Calculations on Ni2GeS4 [Fd-3m] (biaxial ε_∥ = -3%, (001) plane) with PBEsol yield a volume of 16.1 Å³ per atom.

With r²SCAN, we obtain for HfPd2Te3Se3 [P3m1] an energy of formation of -0.62 eV per atom.

With LDA, we obtain for KZrTe2 [R3m] an energy of formation of -1.02 eV per atom.

Calculations on ScTa3B4 [Pmm2] with MACE-MPA-0 (machine-learned potential) yield a volume of 11.6 Å³ per atom.

Calculations on Ca2CdO3 [P-3m1] with LDA yield a hole mass (harmonic mean over directions) of 0.793 m_e.

With MACE-MPA-0 (machine-learned potential), we obtain for TiWNiSi3 [Amm2] (remark: doubtful: it relaxed to a cell whose proportions differ from the given one's by over 8%; without LO-TO splitting) a top optical phonon of 435 cm⁻¹.

Calculations on SrAg2SeTe [P3m1] (-1.5% biaxial strain in the (10-10) plane) with HSE06 yield a calculated band gap of 1.20 eV.

With r²SCAN, we obtain for Cs2Cu2ZrTe4 [C222] an energy of formation of -0.87 eV per atom.